Computed values

| crystal | case | theory | remark | binding-energy shift of the Hf 4f photoemission peak from its position in the defect-free material [eV] | Hf 4f BE shift due to initial-state effects, relative to the perfect lattice [eV] | final-state relaxation contribution to the Hf 4f BE shift from the perfect-lattice value [eV] |
|---|---|---|---|---|---|---|
| m-HfO2 | nitrogen-carbon pair (N_O–C_O), charge +1, on the O site with 3 Hf at 2.04 to 2.14 Å, atom: Hf with 5 O at 2.10 to 2.16 Å, 1 N at 2.12 Å and 1 C at 2.31 Å, 2.1 Å from the defect | r²SCAN ΔSCF | such values missed their lab check, which had only other elements; the frozen core may make Hf's shifts 10 to 20% too large | -0.46 | -0.11 | -0.35 |